Computed values

According to DFT (PBE), Li2BiSbO6 [R3, no. 146] has an electron effective mass of 0.44 m_e.

According to PBE+D3(BJ), WO2 [R3m, no. 160] has a D_calc of 10.33 g/cm3, a mean nearest-neighbour distance of 2.051 angstrom, a length of lattice vector a of 2.831 angstrom, a unit-cell edge length c of 15.00 angstrom and a minimum distance from W to any other atom of 2.051 angstrom. In experiments on WO2 (P21/c), the density is 11.05 g/cm³.